First-principles data

| formula | system | theory | Arrhenius Ea for molecular desorption at 250 °C [eV] | log10(A_des / s⁻¹) for molecular desorption at 250 °C | log10 of the molecular desorption rate constant in s⁻¹ at 150 °C | log10 of the molecular desorption rate constant in s⁻¹ at 250 °C | log10 of the molecular desorption rate constant in s⁻¹ at 350 °C | log10 of the molecular desorption rate constant in s⁻¹ at 450 °C |
|---|---|---|---|---|---|---|---|---|
| bare copper(111) | 1,3-diisopropylimidazol-2-ylidene adsorbed, lateral cell area: 1.48 nm² | transition-state theory on r²SCAN+rVV10 | 2.22 | 17.9 | -8.6 | -3.5 | -0.1 | 2.4 |